First-principles data

Crystal & Case & Method & Remark & Change in the mean O 1s − In 3d binding energy difference relative to crystalline In₂O₃ [eV] & Change in the mean O 1s − Zn 2p binding energy difference relative to crystalline ZnO [eV] \\
\hline
amorphous In-Zn oxide (In:Zn = 5:1) & defect-free, quenched sample 5 & LAK ΔSCF on r²SCAN geometries & such values missed their lab check; a learned potential made the glass & -0.13 & -0.52 \\
In-Zn-O in the amorphous phase (In:Zn at. ratio 1:2) & pristine, quenched model 3 & HSE06 ΔSCF on r²SCAN geometries & such values missed their lab check; a learned potential made the glass & -0.04 & -0.40 \\